Computed values

Compound & Symmetry & Case & Theory & Remark & Pd local moment for q = +3 (PAW sphere) [Bohr magnetons] & Pd local moment for q = +1 (PAW sphere) [Bohr magnetons] & Pd local moment for q = -3 (PAW sphere) [Bohr magnetons] \\
\hline
ZrHfO$_{4}$ & P$\bar{1}$, triclinic & Pd$_{i}$, ordered phase of the alloy & r²SCAN & the spin is unsure; a lower state may be missing & 0.53 & 0.65 & 0.05 \\